First-principles data

HSE06 on r²SCAN geometries gives an In atom (bonded to 4 O; to 5 O without the defect; 2.33 Å from the defect) at an O vacancy holding two H (charge +2; as one H on metal and a hydroxyl; the missing O was bonded to 1 In, 1 Ga and 1 Zn; nearest metals Zn at 1.9 Å, Ga at 1.9 Å, In at 2.3 Å, Ga at 3.3 Å and In at 3.7 Å) in amorphous In-Ga-Zn oxide (In:Ga:Zn = 3:2:1) (remark: such values missed their lab check, which had only other elements; a learned potential made the glass) a quadrupole coupling C_Q of ¹¹⁵In of -221 MHz. HSE06 on r²SCAN geometries gives an In atom (bonded to 5 O; 2.70 Å from the defect) at an O vacancy (charge +2; the missing O was bonded to 4 In; nearest metals In at 2.3 Å, In at 2.7 Å, In at 2.7 Å, In at 2.9 Å and In at 3.5 Å) in a-InZnO (In:Zn = 5:1) (remark: such values missed their lab check, which had only other elements; a learned potential made the glass; includes a lasting rearrangement of the glass) a quadrupole coupling C_Q of ¹¹⁵In of 438 MHz. HSE06 on r²SCAN geometries gives an In atom (bonded to 5 O; 3.04 Å from the defect) at interstitial H (charge -1; as a hydroxyl; nearest metals Ga at 2.4 Å, In at 2.6 Å, Ga at 2.8 Å, In at 3.0 Å and In at 3.1 Å) in a-InGaO (In:Ga = 2:1) (remark: such values missed their lab check, which had only other elements; a learned potential made the glass; metals trap two of the electrons, and in HSE06 such forms are almost never as stable as charge +1) a quadrupole coupling C_Q of ¹¹⁵In of 345 MHz. HSE06 on r²SCAN geometries predicts that an In atom (with a share of the trapped electrons; neighbours O at 2.10, 2.15 and 2.17 Å; nearest metal In at 2.78 Å; 1.88 Å from the defect) at an O vacancy holding one H (charge -1; as H on metal; the missing O was bonded to 3 In; nearest metals In at 1.7 Å, In at 1.9 Å, In at 2.2 Å, In at 3.3 Å and In at 3.7 Å) in a-InZnO (In:Zn = 2:1) (remark: such values missed their lab check, which had only other elements; a learned potential made the glass; it may ionize in a larger cell; metals trap two of the electrons, and in HSE06 such forms are almost never as stable as charge +1) has a quadrupole coupling C_Q of ¹¹⁵In of -313 MHz and a field-gradient asymmetry η of 0.41. HSE06 on r²SCAN geometries predicts that an In atom (bonded to 6 O and 1 H; to 6 O without the defect; 2.43 Å from the defect) at interstitial H (charge -1; as H on metal; nearest metals In at 1.9 Å, In at 1.9 Å, In at 2.4 Å, In at 3.1 Å and In at 3.2 Å) in amorphous In-Ga oxide (In:Ga = 3:1) (remark: such values missed their lab check, which had only other elements; a learned potential made the glass; usually not the lowest form at this charge; the sign means little, as η is near 1) has a quadrupole coupling C_Q of ¹¹⁵In of -236 MHz. HSE06 on r²SCAN geometries predicts that an In atom (with a share of the trapped electrons; neighbours O at 2.11, 2.14, 2.26 and 2.46 Å; nearest metal In at 2.83 Å; 1.69 Å from the defect) at an O vacancy with one H 4.6 Å away (charge -1; as H on metal; the missing O was bonded to 3 In and 1 Zn; the metals nearest to the vacant site are In at 1.7 Å, In at 2.3 Å, In at 2.5 Å, In at 2.5 Å and Zn at 3.5 Å) in a-InZnO (In:Zn = 1:1) (remark: such values missed their lab check, which had only other elements; a learned potential made the glass; it may ionize in a larger cell; metals trap two of the electrons, and in HSE06 such forms are almost never as stable as charge +1) has a quadrupole coupling C_Q of ¹¹⁵In of -172 MHz and a field-gradient asymmetry η of 0.67. HSE06 on r²SCAN geometries gives an In atom (bonded to 6 O; 3.93 Å from the defect) at interstitial H (charge -1; as a hydroxyl; nearest metals Ga at 2.5 Å, Ga at 2.5 Å, Ga at 2.8 Å, In at 2.8 Å and In at 3.0 Å) in amorphous indium gallium zinc oxide with an atomic ratio of In:Ga:Zn = 1:2:1 (remark: such values missed their lab check, which had only other elements; a learned potential made the glass; it may ionize in a larger cell; metals trap two of the electrons, and in HSE06 such forms are almost never as stable as charge +1; includes a lasting rearrangement of the glass) a quadrupole coupling C_Q of ¹¹⁵In of -207 MHz. LAK on r²SCAN geometries gives an In atom (bonded to 6 O at 2.07 to 2.48 Å) in amorphous indium gallium zinc oxide with an atomic ratio of In:Ga:Zn = 1:4:1 (quenched sample no. 4, free of defects) (remark: such values missed their lab check, which had only other elements; a learned potential made the glass) a quadrupole coupling C_Q of ¹¹⁵In of 180 MHz. HSE06 on r²SCAN geometries gives an In atom (with a share of the trapped electrons; neighbours O at 2.16, 2.18, 2.21, 2.32 and 2.43 Å; nearest metal In at 2.83 Å; 2.75 Å from the defect) at interstitial H (charge -1; as a hydroxyl; nearest metals In at 2.5 Å, In at 2.6 Å, In at 2.8 Å, In at 2.8 Å and In at 3.0 Å) in In<sub>2</sub>O<sub>3</sub> (amorphous) (remark: such values missed their lab check, which had only other elements; a learned potential made the glass; it may ionize in a larger cell; metals trap two of the electrons, and in HSE06 such forms are almost never as stable as charge +1; includes a lasting rearrangement of the glass) a quadrupole coupling C_Q of ¹¹⁵In of -149 MHz and a field-gradient asymmetry η of 0.85. HSE06 on r²SCAN geometries gives an In atom (bonded to 5 O; 2.83 Å from the defect) at interstitial H (charge -1; as a hydroxyl; nearest metals Zn at 2.4 Å, Zn at 2.5 Å, Ga at 2.5 Å, In at 2.8 Å and Ga at 3.0 Å) in amorphous indium gallium zinc oxide with an atomic ratio of In:Ga:Zn = 2:1:3 (remark: such values missed their lab check, which had only other elements; a learned potential made the glass; metals trap two of the electrons, and in HSE06 such forms are almost never as stable as charge +1; includes a lasting rearrangement of the glass) a quadrupole coupling C_Q of ¹¹⁵In of 348 MHz. LAK on r²SCAN geometries gives an In atom (bonded to 5 O; to 6 O without the defect; 2.75 Å from the defect) at an O vacancy holding two H (charge +2; as one H on metal and a hydroxyl; the missing O was bonded to 2 In and 2 Zn; nearest metals In at 2.1 Å, Zn at 2.1 Å, Zn at 2.4 Å, In at 2.8 Å and Zn at 3.0 Å) in amorphous In-Zn oxide (In:Zn = 1:2) (remark: such values missed their lab check, which had only other elements; a learned potential made the glass; the sign means little, as η is near 1) a quadrupole coupling C_Q of ¹¹⁵In of -183 MHz. HSE06 on r²SCAN geometries gives an In atom (bonded to 5 O; to 6 O without the defect; 2.45 Å from the defect) at an O vacancy (charge +2; the missing O was bonded to 4 In; nearest metals In at 2.3 Å, In at 2.5 Å, In at 2.6 Å, Zn at 3.2 Å and In at 3.4 Å) in amorphous indium gallium zinc oxide with an atomic ratio of In:Ga:Zn = 4:2:3 (remark: such values missed their lab check, which had only other elements; a learned potential made the glass) a quadrupole coupling C_Q of ¹¹⁵In of 242 MHz. r2SCAN predicts that an In atom (bonded to 5 O; 3.19 Å from the defect) at an O vacancy (charge +2; the missing O was bonded to 2 In and 1 Ga; nearest metals Ga at 2.1 Å, In at 2.2 Å, In at 2.3 Å, In at 3.2 Å and Zn at 3.3 Å) in amorphous indium gallium zinc oxide with an atomic ratio of In:Ga:Zn = 3:1:1 (remark: such values missed their lab check, which had only other elements; a learned potential made the glass; includes a lasting rearrangement of the glass) has a quadrupole coupling C_Q of ¹¹⁵In of 155 MHz and a field-gradient asymmetry η of 0.81. LAK on r²SCAN geometries predicts that an In atom (bonded to 5 O; 2.66 Å from the defect) at interstitial H (charge +1; as a hydroxyl; nearest metals Ga at 2.5 Å, In at 2.7 Å, Zn at 2.7 Å, Zn at 2.7 Å and Zn at 2.9 Å) in amorphous In-Ga-Zn oxide (In:Ga:Zn = 1:1:2) (remark: such values missed their lab check, which had only other elements; a learned potential made the glass) has a quadrupole coupling C_Q of ¹¹⁵In of 244 MHz. r²SCAN with semicore states gives an In atom (bonded to 5 O at 2.08 to 2.37 Å) in amorphous indium gallium zinc oxide with an atomic ratio of In:Ga:Zn = 10:1:1 (quenched sample no. 7, free of defects) (remark: such values missed their lab check, which had only other elements; a learned potential made the glass) a quadrupole coupling C_Q of ¹¹⁵In of 251 MHz. LAK on r²SCAN geometries gives an In atom (bonded to 4 O; 3.28 Å from the defect) at an O vacancy with one H 3.6 Å away (charge -1; as H on metal; the missing O was bonded to 2 In, 1 Ga and 1 Zn; the metals nearest to the vacant site are Zn at 1.8 Å, In at 1.8 Å, Zn at 2.5 Å, In at 2.7 Å and In at 3.5 Å) in amorphous In-Ga-Zn oxide (In:Ga:Zn = 4:1:1) (remark: such values missed their lab check, which had only other elements; a learned potential made the glass; it may ionize in a larger cell; metals trap two of the electrons, and in HSE06 such forms are almost never as stable as charge +1) a quadrupole coupling C_Q of ¹¹⁵In of -156 MHz. r²SCAN with semicore states predicts that an In atom (bonded to 6 O at 2.14 to 2.42 Å) in a-InGaO (In:Ga = 1:2) (quenched sample no. 8, free of defects) (remark: such values missed their lab check, which had only other elements; a learned potential made the glass; the sign means little, as η is near 1) has a quadrupole coupling C_Q of ¹¹⁵In of -180 MHz. LAK on r²SCAN geometries predicts that an In atom (with a share of the trapped electrons; neighbours O at 2.10, 2.14, 2.21 and 2.22 Å; nearest metal Zn at 3.10 Å; 1.92 Å from the defect) at an O vacancy (charge 0; the missing O was bonded to 3 In; nearest metals In at 1.9 Å, In at 1.9 Å, In at 2.3 Å, Zn at 3.5 Å and Zn at 3.5 Å) in amorphous indium gallium zinc oxide with an atomic ratio of In:Ga:Zn = 3:1:2 (remark: such values missed their lab check, which had only other elements; a learned potential made the glass) has a quadrupole coupling C_Q of ¹¹⁵In of 126 MHz and a field-gradient asymmetry η of 0.47. r2SCAN gives an In atom (bonded to 6 O; 2.68 Å from the defect) at interstitial H (charge +1; as a hydroxyl; nearest metals Zn at 2.6 Å, In at 2.6 Å, In at 2.7 Å, In at 2.7 Å and In at 2.8 Å) in amorphous indium gallium zinc oxide with an atomic ratio of In:Ga:Zn = 5:1:3 (remark: such values missed their lab check, which had only other elements; a learned potential made the glass) a quadrupole coupling C_Q of ¹¹⁵In of 118 MHz and a field-gradient asymmetry η of 0.37. LAK on r²SCAN geometries gives an In atom (with a share of the trapped electrons; neighbours O at 2.12, 2.15, 2.16, 2.22 and 2.52 Å; nearest metal Zn at 2.94 Å; 4.73 Å from the defect) at interstitial H (charge -1; as a hydroxyl; nearest metals In at 2.6 Å, In at 2.6 Å, In at 2.6 Å, Ga at 2.7 Å and Zn at 2.9 Å) in amorphous In-Ga-Zn oxide (In:Ga:Zn = 5:1:6) (remark: such values missed their lab check, which had only other elements; a learned potential made the glass; it may ionize in a larger cell; metals trap two of the electrons, and in HSE06 such forms are almost never as stable as charge +1; includes a lasting rearrangement of the glass) a quadrupole coupling C_Q of ¹¹⁵In of 231 MHz and a field-gradient asymmetry η of 0.72. LAK on r²SCAN geometries predicts that an In atom (bonded to 6 O; 3.66 Å from the defect) at an O vacancy holding two H (charge 0; as two H on metals; the missing O was bonded to 3 In and 1 Ga; nearest metals In at 1.9 Å, In at 2.1 Å, Ga at 2.4 Å, In at 2.5 Å and In at 3.9 Å) in a-InGaO (In:Ga = 1:1) (remark: such values missed their lab check, which had only other elements; a learned potential made the glass) has a quadrupole coupling C_Q of ¹¹⁵In of -80 MHz. HSE06 on r²SCAN geometries gives an In atom (bonded to 5 O; 3.80 Å from the defect) at an O vacancy holding one H (charge -1; as H on metal; the missing O was bonded to 2 In and 1 Ga; nearest metals In at 2.0 Å, In at 2.1 Å, Ga at 2.1 Å, Zn at 2.7 Å and Zn at 3.2 Å) in amorphous indium gallium zinc oxide with an atomic ratio of In:Ga:Zn = 2:1:1 (remark: such values missed their lab check, which had only other elements; a learned potential made the glass; it may ionize in a larger cell; metals trap two of the electrons, and in HSE06 such forms are almost never as stable as charge +1; the sign means little, as η is near 1) a quadrupole coupling C_Q of ¹¹⁵In of -316 MHz. HSE06 on r²SCAN geometries predicts that an In atom (bonded to 6 O; 3.63 Å from the defect) at an O vacancy (charge +2; the missing O was bonded to 2 In and 1 Ga; nearest metals In at 2.1 Å, In at 2.4 Å, Ga at 2.8 Å, Ga at 3.1 Å and Zn at 3.3 Å) in amorphous indium gallium zinc oxide with an atomic ratio of In:Ga:Zn = 2:3:1 (remark: such values missed their lab check, which had only other elements; a learned potential made the glass; includes a lasting rearrangement of the glass) has a quadrupole coupling C_Q of ¹¹⁵In of 332 MHz.